Simulation summary

amorphous mixed oxide of indium, gallium and zinc in the atomic proportions 2:1:1, O atom (neighbours Zn at 1.95 Å (which has 4 O), Zn at 2.01 Å (4 O), In at 2.04 Å (4 O), Zn at 2.34 Å (5 O); 3.06 Å from the defect) at an O vacancy (charge 0; the missing O was bonded to 3 In and 1 Zn; nearest metals Zn at 1.7 Å, In at 2.1 Å, In at 2.1 Å, In at 2.6 Å and In at 3.5 Å), 1 eV broadening, energy scale calibrated to ZnO's measured peak; r2SCAN with half a core hole (remark: not checked against measurements; a learned potential made the glass); peak cross-section of the O K-edge absorption (1st of 3 peaks) 1.12 Mb; peak cross-section of the O K-edge absorption (2nd of 3 peaks) 0.87 Mb; peak cross-section of the O K-edge absorption (3rd of 3 peaks) 0.76 Mb
Ca and Si co-doped wurtzite AlN (8.33% and 8.33% of cation sites, respectively), stress-free, one quasi-random Al40Ca4Si4N48 cell, uniform polarization reversal through the layered hexagonal structure; HSE06 on r2SCAN+rVV10 geometries (remark: not checked against measurements); switching barrier 246.1 meV per formula unit
gaseous Y(MeCp), name: (methylcyclopentadienyl)yttrium; B2GP-PLYP-D3(BJ)//ωB97X-D3(BJ) (remark: a ground state's spin is unsure); electronic energy of the triplet relative to the singlet 0.50 eV
shorted FeCAP made of (001)-oriented Pca21 Hf0.5Zr0.5O2 and (111)-oriented, titanium-terminated TiN electrodes, 8 cation planes thick, ordered alloy, rock-salt TiN strained to fit the film, abrupt single-domain model, polarization counted from cubic fluorite, with 1/2 N added for each outermost cation at its top interface, polarized toward the top interface; r2SCAN+rVV10 (remark: not checked against measurements; a band edge is near the Fermi level in r2SCAN+rVV10, so carriers may spill into the film); out-of-plane zero-field polarization of the structure in the film's middle (counted from cubic fluorite) 48.6 μC/cm²; electric displacement field in the film's middle 47.2 μC/cm²
hydroxylated monoclinic HfO2(-111) surface (2.3 terminal OH/nm², 2.3 bridging OH/nm²), N atom (bonded to 3 Si, and to Hf of the surface) of intact adsorbed trisilylamine, coverage 0.76 per nm²; HSE06 ΔSCF on r2SCAN+rVV10 geometries (remark: its lab check passed, but had no case like this); core-level N 1s binding energy (from the vacuum level of the adsorbate-free surface, calibrated to one measured line) 402.41 eV
surface reaction between Zn(C2H5)* and IrF6* giving Zn(C2H5)F* and IrF5* on iridium (111); RPBE//rev-vdW-DF2 (remark: a lower minimum lies just before the saddle); activation barrier from the separately adsorbed reactants 1.01 eV
O absorbed interstitially just under the (111) surface of Cu, 2.0 O atoms/nm², most stable site up to 2.15 Å deep; rev-vdW-DF2; vibrational frequency of O in the fixed host (lowest of three modes) 281 cm⁻¹; vibrational frequency of O in the fixed host (middle of three modes) 431 cm⁻¹; vibrational frequency of O in the fixed host (highest of three modes) 434 cm⁻¹
amorphous indium zinc oxide with an atomic In:Zn ratio of 5:1, O atom (bonded to 3 In; 3.88 Å from the defect) at interstitial H (charge -1; as H on metal; nearest metals In at 1.9 Å, In at 1.9 Å, Zn at 2.8 Å, Zn at 2.9 Å and In at 3.1 Å); LAK on r2SCAN geometries (remark: such values missed their lab check; a learned potential made the glass; usually not the lowest form at this charge; includes a lasting rearrangement of the glass); quadrupole coupling C_Q of ¹⁷O 5.22 MHz
*WOCl4 + *Si → *WOCl3 + *SiCl on W(110); harmonic transition-state theory on optB88-vdW//rev-vdW-DF2 (remark: the same calculation in rev-vdW-DF2 missed its lab check on barriers; the barrier may be far too high, as the path may not begin at the reactant's lowest pose); log10 of the forward rate constant in s⁻¹ (200 °C, per site at unit coverages) 4.6; log10 of the forward rate constant in s⁻¹ (300 °C, per site at unit coverages) 6.1; log10 of the forward rate constant in s⁻¹ (400 °C, per site at unit coverages) 7.1; log10 of the backward rate constant in s⁻¹ (300 °C, per site at unit coverages) 0.6
β-Si3N4, Mg_Si center, charge -1, spin 1/2, about Cs symmetry, nucleus: Mg with 4 N at 1.93 to 2.01 Å, part of the defect, 2.01 Å from the atom with the most spin; DD-PBE0 on HSE06 geometries (remark: the isotropic part lacks core polarization); isotropic ²⁵Mg hyperfine coupling a 2.71 MHz; axial ²⁵Mg hyperfine coupling b (A∥ = a + 2b) -0.17 MHz
oxygen-deficient Mg-doped rutile TiO2 (2 Ti-site Mg and 2 O vacancies in 8 f.u.), lowest arrangement found, stress-free, space group P1; r2SCAN+rVV10 (remark: not checked against measurements; the rutile cell is probably only metastable); share of O in the valence band edge 0.97; share of Ti in the conduction band edge 0.93; share of O in the conduction band edge 0.07
an extra Al atom in organosilicate glass (SiCOH) with one methyl group to three Si, charge 0, mean over cells; r²SCAN (remark: not checked against measurements; the glass is a bond-switching model; a lower path may be missing); barrier to migrate 10 Å from its lowest site 2.30 eV